orthorhombic niobium carbide (NbC) [No. 71] by DFT (PBEsol) (remark: doubtful: the cell isn't fully relaxed) → K0 322 GPa [expt.: NbC (Fm-3m): bulk modulus 296 GPa]
trigonal barium scandium hafnium oxide (Ba3Sc2HfO9) [No. 164] by SevenNet-0 (machine-learned potential) → ΔEf -3.03 eV/atom